First-principles data

Compound, Symmetry, Case, Theory, Vacuum work function [eV]
tetragonal Sc4Ru3Si(110) surface, "P4/mmm, No. 123", 4.6 Å thick film, HSE06, 4.25